crystal, symmetry, case, functional, result
AgCuCdSiS4, I-4, "Sb substituting for Cd, 1 in 4", HSE06, computed electronic gap between occupied and empty levels 0.000 eV
N2 Se2 Sr5 (100), C2/m, slab thickness = 11.5 Å, r2SCAN, IP 3.3 eV